Simulation summary

HSE06 run on potassium manganese iodide K2MnI5 (space group I4mm, #107), (1 0 0)-oriented surface, 12.5 Å thick finished: net moment = 0.50 μB per atom
PBEsol run on MgPt2Ga intermetallic (space group I4/mmm, #139), neutral Vac_Ga, 32 atoms per supercell, pure elements as reference finished: defect formation energy = 1.41 eV
HSE06 run on cobalt nickel silicide Co2NiSi3 (space group P-3m1, #164), (11-20)-oriented surface, 7.8 Å thick finished: computed band gap = 0.00 eV
LDA run on Si2CGe (space group Pmc21), neutral Si vacancy (site 4 of 4), 32-atom cell, from the pure elements (remark: doubtful: it includes the strain energy of another functional's geometry) finished: defect formation energy = 2.19 eV